First-principles data

compound & symmetry & experiment & theory & rigidity modulus [GPa] & E [GPa] & Poisson ratio (ν) & ρ [g/cc] & bulk modulus of elasticity [GPa] & A^U \\
\hline
Cu1 La4 Sn8 & Pmm2 & - & DFT-r2SCAN & 31.7 & 80.2 & 0.27 & 7.04 & 55.0 & 1.3 \\
Co1 Hf1 Sn1 & P-62m & - & DFT-r2SCAN & 79.2 & 202 & 0.27 & 11.4 & 148 & 0.90 \\
Ga1 In5 Mg4 & P-1 & - & DFT-r2SCAN & 15.8 & 42.8 & 0.35 & 5.46 & 47.5 & 0.27 \\
Al8 Zn1 & I4/mmm & - & DFT-r2SCAN & 46.2 & 119 & 0.29 & 3.29 & 92.8 & 0.02 \\
Zr4C2ON & P2/m & - & DFT-r2SCAN & 153 & 376 & 0.23 & 6.90 & 230 & 0.07 \\
Sn1 Sr1 & Pnma & Sn1 Sr1 (CrB type, Cmcm): density = 5.02 g/cm³ (X-ray diffraction) & DFT-r2SCAN & 24.5 & 59.9 & 0.22 & 4.92 & 35.8 & 0.14 \\
Eu1 Hg1 & Pm-3m & - & DFT-r2SCAN & 22.4 & 57.0 & 0.27 & 10.2 & 41.5 & 0.36 \\
Bi5CuS8 & F-43m & - & r2SCAN+rVV10 & 6.3 & 18.4 & 0.45 & 6.14 & 62.0 & 0.84 \\
Pt1 Sn1 Tb1 & P-62m & - & DFT-r2SCAN & 59.3 & 153 & 0.29 & 12.1 & 120 & 0.15 \\
Cr1 Mn2 Rh1 & P4/mmm & - & DFT-r2SCAN & 80.7 & 202 & 0.25 & 7.81 & 134 & 0.87 \\
Ag1 Al4 Ba2 Zn3 & P-4m2 & - & DFT-r2SCAN & 28.3 & 71.9 & 0.27 & 5.00 & 52.8 & 0.63 \\
F6 In1 Pt1 & P-1 & - & DFT-r2SCAN & 19.3 & 48.5 & 0.26 & 6.35 & 30.3 & 4.9 \\